compound; symmetry; system; functional; remark; result
Y3C2 (11-20) surface; R-3m; 5.4 Å thin film; r²SCAN; -; surface energy 1.6 J/m2
ordered Sc0.2In0.4Al0.4N; Imm2; B_Al center, 1-in-10 replacement; r²SCAN; -; "lattice constant a 3.303 Å; lattice constant b 17.07 Å; lattice constant c 4.544 Å; mean distance from the doped site to its 4 nearest neighbours 1.688 Å; change in volume per atom -1.976 %"
AlAu3Mn2; P4mm; Ag_Au center (next to 4 Al, 1 Au and 5 Mn), 1-in-12 replacement; r²SCAN; -; "density of states within about 0.4 eV of the Fermi level 0.305 states/eV per atom; spin polarisation near the Fermi level -10.43 %; net spin moment of the cell 34.67 μB; largest spin moment on one atom 4.290 μB"
NiAl2; -; (100) film, about 8 Å thick ({100} on the underlying tetragonal axes), with Si for the outermost Al; optB88-vdW; -; work function 4.5 eV
CoCu3; P-6m2; -; MACE-MPA-0 (machine-learned potential); -; "elastic constant C44 41.47 GPa; Poisson's ratio (Hill average) 0.344; longitudinal speed of sound in a polycrystal 4.876 km/s; transverse speed of sound in a polycrystal 2.374 km/s; elastic Debye temperature 349.8 K"
Sc2In2GaN5; R-3m; neutral In vacancy, 30-atom cell, from the pure elements; PBEsol; doubtful; formation energy 4.6 eV
InAgSeTe (11-20) surface; R3m; 6.7 Å thin film; LDA; doubtful: it includes the strain energy of another functional's geometry; surface energy 0.3 J/m2
InAl4N2P3; R3m; (11-20) surface, 3.6 Å film; SG4; -; ionization energy 5.4 eV
Ni2PtCo2 (0 0 1) surface; C2/m; 8.1 Å thin film; PBEsol; -; "mean distance to the nearest neighbour 2.418 Å; distance between the film's outermost nuclei 6.941 Å; shortest distance between two atoms 2.375 Å"
Hg2SeTe; Pmn21; (110) surface, 4.0 Å film; PBEsol; -; surface energy 0.2 J/m2
BiY2SbO8 (0 1 0) surface; Cmmm; 10.8 Å thin film; r2SCAN+rVV10; -; electron affinity 6.4 eV
ordered Sr3Al0.5Ga1.5As4; P1; -; HSE06; -; theoretical band gap 1.5 eV